Relaxed structures from a DFT study of interstitial H near the interface of ZrO2/SiO2 on Si(001)

They can include metastable forms and reference structures, such as a clean host or a free molecule. Learned potentials proposed many of the starting structures, and made any amorphous part.

A periodic cell (H5O130Si122Zr33, charge +1), relaxed in HSE06:
290
Lattice="10.8885 0 0 0 10.8885 0 1.0815 -0.3679 38.1182" pbc="T T T"
O 2.84 2.724 0.151
O 8.316 8.103 0.217
Si 4.016 3.847 0.298
Si 9.444 9.27 0.308
Si 1.59 1.721 0.448
Si 1.994 7.068 0.441
Si 7.19 6.976 0.53
Si 4.095 9.394 0.465
Si 7.482 1.799 0.605
Si 9.158 3.569 0.649
Si 0.226 8.159 1.592
Si 8.46 0.02 1.744
Si 2.82 0.056 1.658
Si 5.652 2.788 1.685
Si 3.021 5.457 1.746
Si 8.294 5.386 1.829
Si 5.625 8.196 1.778
Si 0.092 2.759 1.875
Si 4.26 1.385 3.014
Si 9.77 6.795 3.032
Si 1.519 9.539 3.04
Si 1.549 4.156 3.095
Si 7.022 9.573 3.083
Si 9.772 1.293 3.217
Si 6.91 4.108 3.188
Si 4.335 6.799 3.158
Si 5.62 0.032 4.414
Si 2.916 2.744 4.408
Si 2.905 8.189 4.413
Si 8.393 8.168 4.402
Si 8.339 2.708 4.461
Si 0.205 5.49 4.466
Si 0.243 10.843 4.527
Si 5.635 5.469 4.569
Si 1.596 1.377 5.819
Si 6.974 1.367 5.808
Si 4.241 4.083 5.833
Si 9.723 4.092 5.798
Si 1.56 6.846 5.808
Si 7.049 6.839 5.836
Si 4.276 9.544 5.79
Si 9.726 9.5 5.826
Si 8.354 0.002 7.14
Si 2.943 0.021 7.185
Si 0.204 2.734 7.159
Si 5.63 2.732 7.165
Si 2.902 5.477 7.162
Si 8.387 5.452 7.189
Si 5.654 8.196 7.165
Si 11.088 8.161 7.189
Si 9.709 1.365 8.502
Si 1.554 4.12 8.517
Si 6.993 4.085 8.523
Si 4.287 6.814 8.518
Si 1.565 9.531 8.524
Si 7.021 9.551 8.53
Si 4.308 1.381 8.55
Si 9.739 6.81 8.563
Si 5.689 0.028 9.895
Si 11.051 -0.017 9.851
Si 8.342 2.712 9.877
Si 2.949 2.789 9.859
Si 5.643 5.45 9.883
Si 11.095 5.448 9.911
Si 2.947 8.186 9.883
Si 8.363 8.182 9.901
Si 1.557 1.384 11.094
Si 9.681 4.09 11.219
Si 1.583 6.826 11.244
Si 6.984 6.82 11.244
Si 4.352 9.537 11.226
Si 7.023 1.363 11.312
Si 4.313 4.11 11.295
Si 9.702 9.542 11.289
Si 2.966 0.093 12.421
Si 11.057 2.659 12.454
Si 2.966 5.521 12.629
Si 8.338 5.47 12.595
Si 11.106 8.181 12.601
Si 8.328 -0.035 12.72
Si 5.674 2.735 12.679
Si 5.681 8.182 12.659
Si 1.528 4.046 13.728
Si 1.67 9.613 13.765
Si 4.277 1.317 13.951
Si 9.784 1.33 13.952
Si 7.015 4.128 14.045
Si 9.729 6.824 13.956
Si 4.259 6.916 14.079
Si 7.004 9.483 14.178
Si 2.622 2.525 15.084
Si 10.932 5.186 15.085
Si 0.564 0.194 15.18
Si 8.726 2.978 15.208
Si 3.284 8.777 15.231
Si 5.864 5.767 15.342
Si 5.094 10.403 15.251
Si 8.243 7.854 15.493
O 1.567 1.402 15.63
O 9.838 4.093 15.697
O 7.064 6.774 15.796
H 0.825 5.807 16.177
O 3.05 3.343 16.427
O 8.173 2.217 16.549
O 11.211 10.259 16.584
H 5.365 -0.059 16.655
O 2.5 8.659 16.704
O 5.158 5.388 16.765
O 8.908 8.103 16.992
Si 1.297 9.371 17.543
Si 7.884 2.727 18.049
Si 2.595 3.403 17.971
O 6.482 3.53 18
O 10.048 5.941 18.047
O 1.081 4.01 18.119
Si 5.327 4.643 18.171
Si 9.801 7.531 18.226
O 11.236 8.27 18.251
O 9.237 3.501 18.535
O 2.661 1.92 18.591
O 3.834 4.214 18.665
Si 10.514 4.518 18.672
O 1.978 10.269 18.71
O 7.539 1.501 19.023
O 5.941 5.571 19.359
Si 2.065 0.77 19.525
O 9.051 7.772 19.682
O 0.566 1.262 19.933
O 6.682 10.106 20.05
Si 7.562 0.569 20.32
O 10.727 4.742 20.258
O 9.14 0.248 20.577
O 2.943 0.605 20.877
Si 6.38 5.195 20.868
Si 10.425 1.03 21.125
O 7.832 4.569 21.176
Si 9.22 8.003 21.277
Zr 5.999 8.802 21.337
O 5.295 4.156 21.516
O 6.353 6.656 21.59
O 7.071 1.245 21.7
O 10.37 8.972 21.696
O 3.271 5.773 21.767
Zr 9.74 4.476 21.865
O 10.06 2.411 21.965
O 4.162 8.246 22.006
O 9.354 6.599 22.14
O 7.86 8.558 22.08
O 2.848 3.172 22.229
Si 3.905 4.374 22.27
O 1.568 7.699 22.258
O 11.134 0.306 22.401
Si 3.034 7.193 22.479
O 5.435 10.258 22.651
Zr 3.12 1.047 22.78
O 11.297 4.812 23.237
Zr 0.714 9.243 23.207
Zr 7.599 6.629 23.388
O 2.617 9.981 23.371
Zr 6.59 0.865 23.583
O 4.865 1.91 23.651
O 1.631 1.839 23.845
O 3.88 4.584 23.93
Zr 10.456 1.56 24.026
O 8.869 4.876 24.026
O 6.488 5.011 23.95
O 8.432 1.996 24.097
O 3.357 7.203 24.148
Zr 1.868 3.849 24.248
O 5.904 7.6 24.159
Zr 4.464 9.205 24.218
Zr 10.429 6.03 24.824
O 11.465 7.847 24.778
O 10.65 10.638 24.831
O 8.722 7.431 24.887
O 6.254 10.16 24.979
Zr 7.534 3.612 25.142
Zr 5.067 5.926 25.086
O 3.734 0.306 25.23
O 11.01 3.086 25.353
O 6.576 1.691 25.604
O 1.382 5.494 25.562
Zr 4.537 2.186 25.794
O 2.725 3.05 26.015
O 5.61 4.01 26.079
Zr 2.143 7.338 26.107
O 3.719 8.76 26.138
O 6.704 6.283 26.484
O 3.758 6.001 26.613
O 9.791 6.006 26.719
O 8.637 9.734 26.657
Zr 6.847 -0.24 26.845
Zr 8.323 7.558 26.897
Zr 10.55 10.444 26.898
O 1.495 0.795 27.013
O 8.01 3.742 27.047
O 1.29 9.134 27.011
Zr 3.057 10.468 27.044
O 9.948 1.471 27.155
Zr 0.944 2.735 27.233
O 4.713 0.933 27.48
O 6.47 8.87 27.709
Zr 6.541 4.895 28.029
O 1.959 6.886 28.157
O 9.995 7.885 28.219
O 7.262 1.139 28.299
O 10.402 3.912 28.332
Zr 8.896 2.469 28.549
O 2.242 3.764 28.497
Zr 3.434 5.449 28.51
O 4.898 3.734 28.649
O 8.039 6.162 28.699
Zr 9.971 5.844 28.899
O 5.189 6.407 28.994
O 2.808 9.684 29.038
O 10.63 10.313 28.998
Zr 0.861 8.499 29.115
Zr 5.596 1.862 29.349
O 0.849 1.857 29.546
Zr 5.752 8.352 29.544
O 7.312 3.449 29.559
O 5.4 10.538 29.837
O 3.695 1.53 30.032
O 11.218 6.839 30.249
O 9.227 1.823 30.438
Zr 2.267 2.927 30.352
H 1.744 5.913 30.367
O 2.575 5.375 30.482
O 7.362 8.239 30.534
Zr 3.604 10.384 30.698
Zr 10.846 0.433 30.756
O 9.595 4.608 30.957
O 0.889 9.326 31.042
O 4.436 8.516 31.098
O 5.874 2.451 31.407
Zr 7.935 3.229 31.583
O 1.89 0.858 31.766
O 1.113 3.686 31.926
O 3.628 3.569 32.023
Si 7.709 8.406 32.103
Si 10.612 4.485 32.199
O 7.05 4.91 32.267
O 9.182 7.842 32.31
Zr 11.165 7.889 32.376
O 9.863 0.052 32.463
O 2.43 7.229 32.505
O 7.457 9.939 32.52
Si 4.82 2.662 32.631
O 7.84 1.704 32.816
Zr 2.564 5.21 32.759
O 11.255 5.826 32.817
O 6.53 7.574 32.93
O 3.205 9.886 32.892
O 4.141 1.234 33.004
Si 8.402 0.233 33.132
Si 2.684 0.508 33.164
O 4.734 5.974 33.177
Zr 4.087 8.006 33.196
O 9.794 3.596 33.306
Si 6.389 5.934 33.296
O 5.368 3.335 34.009
O 11.148 8.739 34.142
O 1.873 0.793 34.49
O 8.251 0.071 34.748
O 2.437 5.234 34.67
O 7.197 5.832 34.7
Si 9.984 3.439 34.968
O 3.426 7.64 35.034
O 11.507 2.888 35.308
O 9.247 7.461 35.435
O 3.46 2.522 35.502
O 8.785 2.503 35.456
Si 5.084 2.793 35.548
O 9.626 4.912 35.511
Si 10.723 8.158 35.589
O 6.186 1.581 35.65
Si 1.938 1.934 35.658
Si 8.475 6.058 35.695
Si 2.44 6.503 35.692
Si 7.794 1.251 35.761
O 11.819 7.019 35.916
O 5.412 3.782 36.798
O 10.779 9.231 36.822
O 1.873 1.225 37.105
O 2.846 5.924 37.139
O 7.841 6.01 37.18
O 8.104 0.808 37.266
H 10.705 3.616 37.429
H 5.817 9.594 37.365
O 4.087 7.899 38.106

A periodic cell (H5O130Si122Zr33, charge +1), relaxed in HSE06:
290
Lattice="10.8885 0 0 0 10.8885 0 1.0815 -0.3679 38.1182" pbc="T T T"
O 2.855 2.712 0.147
O 8.32 8.097 0.222
Si 4.019 3.846 0.301
Si 9.448 9.263 0.319
Si 1.601 1.713 0.441
Si 1.984 7.041 0.428
Si 7.205 6.957 0.526
Si 4.089 9.368 0.451
Si 7.493 1.806 0.594
Si 9.171 3.567 0.643
Si 2.824 0.04 1.648
Si 0.23 8.143 1.591
Si 8.457 0.016 1.738
Si 5.659 2.781 1.68
Si 3.017 5.445 1.748
Si 8.304 5.376 1.835
Si 5.626 8.177 1.764
Si 0.1 2.748 1.868
Si 4.264 1.373 3.005
Si 9.776 6.785 3.036
Si 1.524 9.527 3.035
Si 1.55 4.143 3.096
Si 7.019 9.561 3.072
Si 9.772 1.286 3.211
Si 6.915 4.098 3.187
Si 4.335 6.79 3.153
Si 5.621 0.019 4.409
Si 2.919 2.729 4.403
Si 2.908 8.18 4.411
Si 8.393 8.16 4.398
Si 8.342 2.699 4.46
Si 0.209 5.478 4.469
Si 0.244 10.832 4.52
Si 5.636 5.459 4.564
Si 1.597 1.365 5.814
Si 6.976 1.354 5.804
Si 4.243 4.071 5.829
Si 9.725 4.082 5.799
Si 1.564 6.836 5.807
Si 7.049 6.829 5.832
Si 4.278 9.535 5.789
Si 9.727 9.49 5.822
Si 8.356 -0.01 7.139
Si 2.944 0.01 7.183
Si 0.207 2.721 7.157
Si 5.631 2.72 7.161
Si 8.387 5.442 7.187
Si 2.905 5.464 7.16
Si 5.655 8.185 7.163
Si 11.089 8.151 7.186
Si 4.309 1.37 8.548
Si 9.711 1.354 8.501
Si 1.556 4.108 8.515
Si 6.993 4.074 8.521
Si 4.289 6.802 8.517
Si 1.565 9.52 8.523
Si 7.022 9.54 8.529
Si 9.74 6.8 8.561
Si 5.689 0.017 9.894
Si 11.051 -0.029 9.851
Si 8.343 2.701 9.876
Si 2.95 2.778 9.859
Si 5.644 5.439 9.883
Si 11.096 5.437 9.909
Si 2.947 8.174 9.882
Si 8.364 8.17 9.901
Si 1.557 1.373 11.094
Si 9.681 4.079 11.219
Si 1.583 6.815 11.244
Si 6.984 6.808 11.244
Si 4.352 9.526 11.226
Si 7.023 1.352 11.311
Si 4.313 4.099 11.295
Si 9.703 9.53 11.289
Si 2.965 0.082 12.422
Si 11.056 2.648 12.454
Si 2.965 5.511 12.63
Si 8.338 5.459 12.597
Si 11.106 8.168 12.601
Si 8.327 -0.046 12.719
Si 5.674 2.724 12.679
Si 5.68 8.17 12.659
Si 1.526 4.035 13.728
Si 1.67 9.601 13.765
Si 4.276 1.308 13.951
Si 9.782 1.318 13.952
Si 7.014 4.116 14.047
Si 9.728 6.813 13.958
Si 4.258 6.905 14.082
Si 7.004 9.472 14.178
Si 2.62 2.514 15.085
Si 10.93 5.173 15.087
Si 0.562 0.182 15.179
Si 8.724 2.964 15.212
Si 3.285 8.769 15.234
Si 5.864 5.755 15.345
Si 5.095 10.394 15.251
Si 8.242 7.843 15.496
O 1.565 1.389 15.627
O 9.836 4.08 15.698
O 7.062 6.763 15.799
H 0.822 5.793 16.18
O 3.04 3.33 16.43
O 8.172 2.202 16.554
O 11.209 10.25 16.585
H 5.367 -0.068 16.654
O 2.503 8.658 16.709
O 5.159 5.373 16.767
O 8.906 8.095 16.995
Si 1.296 9.366 17.546
Si 2.585 3.392 17.974
O 6.469 3.503 18
Si 7.878 2.713 18.053
O 1.071 4.001 18.123
O 10.044 5.935 18.052
Si 5.321 4.623 18.172
Si 9.8 7.525 18.229
O 11.238 8.259 18.25
O 9.226 3.499 18.537
O 2.648 1.912 18.598
O 3.824 4.203 18.665
Si 10.505 4.51 18.676
O 1.968 10.263 18.718
O 7.549 1.492 19.038
O 5.935 5.545 19.363
Si 2.053 0.763 19.535
O 9.057 7.772 19.687
O 11.439 1.255 19.941
O 6.677 10.106 20.063
Si 7.556 0.568 20.341
O 10.714 4.729 20.264
O 9.131 0.246 20.618
O 2.928 0.601 20.888
Si 6.356 5.176 20.879
Si 10.424 1.028 21.147
O 7.81 4.555 21.195
Si 9.214 7.997 21.283
Zr 5.985 8.792 21.336
O 5.263 4.143 21.524
O 6.33 6.643 21.587
O 7.051 1.249 21.715
O 10.348 8.981 21.72
O 3.248 5.76 21.783
Zr 9.724 4.467 21.871
O 10.053 2.405 21.988
O 4.144 8.239 22.003
O 9.351 6.589 22.139
O 7.844 8.538 22.076
O 2.815 3.159 22.239
Si 3.874 4.357 22.283
O 1.551 7.698 22.26
O 11.161 0.32 22.419
Si 3.016 7.187 22.481
O 5.445 10.238 22.662
Zr 3.086 1.052 22.794
Zr 0.705 9.243 23.217
O 11.278 4.778 23.258
Zr 7.577 6.617 23.379
O 2.613 9.975 23.381
Zr 6.57 0.861 23.597
O 4.842 1.897 23.66
O 1.63 1.845 23.908
O 3.853 4.561 23.949
O 6.456 5.004 23.931
O 8.845 4.875 24.022
Zr 10.449 1.569 24.053
O 8.417 1.992 24.117
O 3.341 7.194 24.15
O 5.886 7.597 24.155
Zr 4.451 9.193 24.216
Zr 1.846 3.854 24.298
Zr 10.407 6.034 24.819
O 11.454 7.848 24.78
O 10.641 10.643 24.84
O 8.717 7.444 24.855
O 6.206 10.162 25.007
Zr 7.509 3.62 25.134
Zr 5.042 5.923 25.087
O 3.689 0.331 25.248
O 11.003 3.078 25.408
O 6.547 1.692 25.618
O 1.367 5.499 25.565
Zr 4.514 2.183 25.814
O 2.709 3.088 26.127
O 5.588 4.015 26.069
Zr 2.123 7.34 26.116
O 3.704 8.764 26.136
O 6.711 6.257 26.429
O 3.754 6.033 26.639
O 8.606 9.78 26.616
O 9.763 5.982 26.692
Zr 6.808 -0.248 26.867
Zr 8.302 7.578 26.859
Zr 10.522 10.432 26.904
O 1.473 0.796 27.038
O 7.997 3.735 27.036
O 1.275 9.139 27.004
Zr 3.028 10.462 27.043
O 9.944 1.468 27.182
Zr 0.935 2.738 27.292
O 4.707 0.912 27.493
O 6.53 8.805 27.687
Zr 6.512 4.908 27.995
O 1.857 6.841 28.144
O 9.977 7.917 28.115
O 7.245 1.137 28.319
O 10.394 3.912 28.347
Zr 8.877 2.487 28.538
Zr 3.37 5.462 28.545
O 4.885 3.674 28.599
O 2.202 3.815 28.73
O 8.017 6.189 28.663
Zr 9.952 5.879 28.874
O 5.219 6.373 28.921
O 2.767 9.63 29.022
O 10.56 10.283 29.016
Zr 11.705 8.496 29.123
Zr 5.596 1.909 29.326
O 0.84 1.771 29.517
O 7.288 3.47 29.547
Zr 5.828 8.273 29.526
O 5.412 10.363 29.784
O 3.75 1.411 30.063
O 11.027 6.959 30.264
O 9.221 1.858 30.435
Zr 2.264 2.718 30.425
O 3.098 5.857 30.577
O 7.397 8.191 30.587
H 3.52 6.723 30.743
Zr 3.646 10.25 30.655
Zr 10.793 0.405 30.755
O 9.528 4.673 30.927
O 4.4 8.346 31.044
O 0.911 9.37 31.052
O 5.848 2.511 31.399
Zr 7.913 3.269 31.564
O 1.13 3.901 31.7
O 1.844 0.928 31.807
O 3.566 3.567 32.031
Si 10.594 4.575 32.123
Si 7.683 8.439 32.155
O 7.045 4.953 32.272
O 9.802 0.031 32.447
O 9.15 7.914 32.434
Zr 11.132 7.947 32.386
O 7.375 9.985 32.5
Si 4.805 2.716 32.636
O 2.398 7.333 32.616
Zr 2.53 5.295 32.674
O 7.824 1.743 32.8
O 11.221 5.89 32.808
O 3.274 9.923 32.835
O 4.156 1.285 33.034
O 6.503 7.619 32.99
Si 8.347 0.258 33.115
Si 2.719 0.533 33.149
O 9.887 3.594 33.234
O 4.727 6.01 33.186
Si 6.38 5.962 33.314
Zr 4.098 8.03 33.282
O 5.361 3.399 34.005
O 11.154 8.789 34.163
O 1.923 0.763 34.498
O 2.443 5.27 34.604
O 8.214 0.085 34.729
O 7.204 5.846 34.708
Si 10.028 3.445 34.906
O 3.46 7.648 35.096
O 11.54 2.883 35.272
O 8.825 2.508 35.388
O 9.652 4.915 35.445
O 9.263 7.467 35.45
O 3.473 2.542 35.505
Si 5.09 2.836 35.542
O 6.205 1.637 35.632
Si 1.963 1.927 35.648
Si 10.735 8.175 35.594
Si 7.808 1.287 35.736
Si 8.502 6.055 35.683
Si 2.442 6.49 35.682
O 11.832 7.032 35.903
O 5.409 3.81 36.806
O 10.79 9.234 36.838
O 1.884 1.227 37.097
O 2.83 5.889 37.127
O 8.125 0.849 37.239
O 7.888 5.971 37.175
H 5.806 9.566 37.347
H 10.705 3.616 37.416
O 4.081 7.87 38.097

A periodic cell (H5O130Si122Zr33, net moment 1 μB), relaxed in HSE06:
290
Lattice="10.8885 0 0 0 10.8885 0 1.0815 -0.3679 38.1182" pbc="T T T"
O 2.87 2.698 0.181
O 8.326 8.09 0.246
Si 4.045 3.823 0.306
Si 9.464 9.247 0.297
Si 1.611 1.698 0.438
Si 2.004 7.021 0.404
Si 7.207 6.951 0.535
Si 4.106 9.355 0.456
Si 7.525 1.778 0.6
Si 9.189 3.553 0.654
Si 2.835 0.025 1.649
Si 0.248 8.127 1.574
Si 8.487 -0.005 1.747
Si 5.682 2.755 1.68
Si 3.035 5.433 1.739
Si 8.314 5.363 1.835
Si 5.638 8.17 1.781
Si 0.116 2.73 1.877
Si 4.28 1.355 3.006
Si 9.792 6.774 3.029
Si 1.534 9.508 3.031
Si 1.569 4.131 3.094
Si 7.038 9.551 3.08
Si 9.792 1.27 3.221
Si 6.93 4.079 3.189
Si 4.344 6.774 3.156
Si 5.635 0.006 4.414
Si 2.935 2.717 4.403
Si 8.41 8.145 4.399
Si 2.917 8.165 4.413
Si 8.357 2.684 4.465
Si 0.222 5.465 4.465
Si 0.262 10.814 4.525
Si 5.648 5.443 4.564
Si 6.987 1.343 5.81
Si 1.612 1.352 5.816
Si 4.254 4.059 5.832
Si 9.738 4.071 5.8
Si 1.572 6.823 5.809
Si 7.061 6.815 5.832
Si 4.289 9.521 5.79
Si 9.738 9.477 5.827
Si 8.366 -0.021 7.143
Si 2.956 -0.002 7.186
Si 0.218 2.709 7.158
Si 5.642 2.71 7.166
Si 8.398 5.43 7.189
Si 2.914 5.452 7.163
Si 0.21 8.138 7.191
Si 5.666 8.172 7.164
Si 9.72 1.344 8.504
Si 1.564 4.097 8.52
Si 7.003 4.065 8.525
Si 4.297 6.792 8.52
Si 1.574 9.511 8.526
Si 7.03 9.529 8.532
Si 4.317 1.361 8.553
Si 9.747 6.789 8.566
Si 5.697 0.008 9.897
Si 11.06 -0.038 9.855
Si 8.351 2.691 9.88
Si 2.957 2.768 9.865
Si 5.651 5.429 9.887
Si 11.101 5.426 9.914
Si 2.955 8.165 9.885
Si 8.37 8.16 9.905
Si 1.562 1.365 11.101
Si 9.685 4.07 11.226
Si 1.588 6.806 11.246
Si 6.989 6.8 11.25
Si 4.356 9.521 11.229
Si 7.029 1.344 11.316
Si 4.319 4.091 11.3
Si 9.708 9.523 11.293
Si 2.969 0.074 12.43
Si 11.061 2.641 12.463
Si 8.339 5.449 12.604
Si 2.97 5.504 12.634
Si 11.112 8.16 12.604
Si 8.332 -0.053 12.723
Si 5.678 2.717 12.686
Si 5.683 8.166 12.661
Si 1.531 4.031 13.735
Si 1.67 9.595 13.772
Si 4.278 1.303 13.96
Si 9.781 1.313 13.96
Si 9.731 6.806 13.959
Si 7.012 4.111 14.059
Si 4.257 6.908 14.082
Si 7.005 9.465 14.18
Si 2.622 2.511 15.098
Si 10.933 5.169 15.092
Si 0.56 0.175 15.187
Si 8.722 2.957 15.224
Si 3.282 8.768 15.247
Si 5.098 10.388 15.257
Si 5.856 5.757 15.35
Si 8.245 7.838 15.497
O 1.566 1.383 15.622
O 9.839 4.074 15.692
O 7.066 6.757 15.792
H 0.826 5.79 16.183
O 3.034 3.323 16.443
O 8.174 2.197 16.563
O 11.209 10.248 16.591
H 5.376 -0.073 16.658
O 2.501 8.663 16.718
O 5.127 5.403 16.763
O 8.912 8.098 16.985
Si 1.294 9.371 17.566
O 6.477 3.555 17.948
Si 2.579 3.393 17.993
O 10.04 5.938 18.04
Si 7.866 2.733 18.058
O 1.067 4.008 18.126
Si 5.314 4.652 18.171
Si 9.792 7.527 18.235
O 11.232 8.261 18.252
O 9.224 3.503 18.531
O 2.643 1.915 18.616
O 3.824 4.21 18.663
Si 10.5 4.519 18.691
O 1.968 10.274 18.727
O 7.477 1.532 19.04
O 5.929 5.575 19.351
Si 2.049 0.769 19.567
O 9.027 7.779 19.67
O 11.433 1.256 19.951
O 6.635 10.127 20.052
Si 7.522 0.583 20.332
O 10.707 4.754 20.267
O 9.107 0.27 20.543
O 2.922 0.606 20.913
Si 6.361 5.218 20.872
Si 10.382 1.042 21.134
O 7.809 4.576 21.157
Si 9.192 8.02 21.271
Zr 5.963 8.838 21.37
O 5.269 4.185 21.513
O 6.341 6.687 21.572
O 7.051 1.246 21.72
O 10.361 8.977 21.661
O 3.242 5.788 21.761
Zr 9.709 4.49 21.884
O 10.024 2.431 21.956
O 4.123 8.261 21.964
O 9.314 6.615 22.124
O 7.842 8.595 22.073
O 2.845 3.178 22.239
Si 3.882 4.397 22.279
O 1.535 7.709 22.252
O 11.05 0.307 22.418
Si 3.004 7.212 22.472
O 5.367 10.307 22.665
Zr 3.13 1.059 22.831
O 11.272 4.82 23.234
Zr 0.679 9.251 23.208
Zr 7.568 6.661 23.396
O 2.575 9.987 23.372
Zr 6.567 0.886 23.618
O 4.869 1.962 23.681
O 1.597 1.843 23.823
O 3.844 4.622 23.931
O 6.456 5.048 23.928
Zr 10.424 1.574 24.046
O 8.842 4.903 24.016
O 8.4 2.029 24.094
O 3.332 7.237 24.139
O 5.872 7.643 24.136
Zr 4.421 9.233 24.236
Zr 1.844 3.855 24.256
O 10.622 -0.24 24.833
Zr 10.41 6.051 24.826
O 11.448 7.859 24.773
O 8.71 7.47 24.865
O 6.217 10.182 24.988
Zr 7.497 3.65 25.133
Zr 5.024 5.958 25.094
O 3.702 0.34 25.198
O 10.996 3.099 25.355
O 6.566 1.707 25.631
O 1.364 5.508 25.558
Zr 4.527 2.209 25.836
O 2.707 3.049 26.002
O 5.579 4.038 26.045
Zr 2.126 7.339 26.131
O 3.695 8.787 26.144
O 6.696 6.285 26.441
O 3.739 6.053 26.624
O 8.584 9.792 26.62
O 9.77 6.025 26.703
Zr 6.787 -0.219 26.87
Zr 8.285 7.608 26.875
Zr 10.502 10.45 26.895
O 1.459 0.809 26.99
O 7.984 3.764 27.031
O 1.266 9.152 26.998
Zr 3.01 10.485 27.044
O 9.923 1.49 27.145
Zr 0.933 2.75 27.262
O 4.711 0.892 27.472
O 6.485 8.84 27.69
Zr 6.5 4.924 28.013
O 9.958 7.973 28.118
O 1.891 6.901 28.195
O 7.257 1.151 28.312
O 10.379 3.945 28.325
Zr 8.881 2.505 28.527
O 2.243 3.784 28.465
O 4.923 3.66 28.58
Zr 3.349 5.482 28.616
O 8.02 6.205 28.673
Zr 9.948 5.894 28.873
O 5.205 6.385 28.956
O 2.748 9.743 29.027
O 10.603 10.377 28.989
Zr 11.687 8.556 29.108
Zr 5.607 1.897 29.359
O 0.887 1.912 29.527
Zr 5.752 8.326 29.529
O 7.314 3.489 29.562
O 5.407 10.467 29.828
O 3.734 1.529 30.047
O 11.006 6.996 30.248
O 9.241 1.87 30.424
Zr 2.342 2.98 30.375
O 2.927 5.138 30.52
O 7.326 8.218 30.584
Zr 10.879 0.503 30.738
Zr 3.613 10.368 30.692
O 9.608 4.646 30.961
O 4.321 8.408 30.98
O 11.745 9.393 31.021
H 2.854 7.585 31.335
O 5.888 2.472 31.422
Zr 7.972 3.258 31.564
O 1.915 0.919 31.77
O 1.136 3.756 31.887
Si 7.65 8.442 32.144
O 3.576 3.41 32.216
Si 10.651 4.558 32.187
O 2.416 7.298 32.163
O 7.13 4.945 32.266
Zr 11.067 7.935 32.309
O 9.866 0.055 32.433
O 9.11 7.882 32.404
O 7.425 9.989 32.515
Si 4.86 2.568 32.683
Zr 2.686 5.219 32.656
O 7.877 1.741 32.824
O 11.275 5.911 32.794
O 3.117 9.839 32.797
O 4.236 1.105 33.028
O 6.503 7.586 32.989
Si 8.415 0.257 33.109
Si 2.716 0.471 33.139
O 4.786 5.888 33.176
O 9.861 3.64 33.307
Si 6.427 5.922 33.303
Zr 4.177 7.973 33.297
O 5.456 3.259 34.036
O 11.184 8.681 34.144
O 1.93 0.781 34.484
O 2.404 5.247 34.596
O 8.294 0.072 34.731
O 7.218 5.81 34.719
Si 10.037 3.445 34.954
O 3.34 7.646 35.061
O 11.551 2.879 35.322
O 3.515 2.501 35.53
O 8.841 2.499 35.451
O 9.658 4.901 35.54
O 9.241 7.455 35.459
Si 1.984 1.922 35.642
Si 5.139 2.758 35.569
Si 10.733 8.124 35.583
O 6.245 1.555 35.722
Si 8.498 6.038 35.703
Si 2.394 6.456 35.666
Si 7.859 1.241 35.757
O 11.782 6.964 35.979
O 5.448 3.762 36.82
O 10.788 9.209 36.819
O 1.905 1.213 37.099
O 2.849 5.872 37.112
O 7.861 5.982 37.194
O 8.198 0.781 37.257
H 10.746 3.604 37.441
H 5.835 9.559 37.363
O 4.108 7.852 38.099
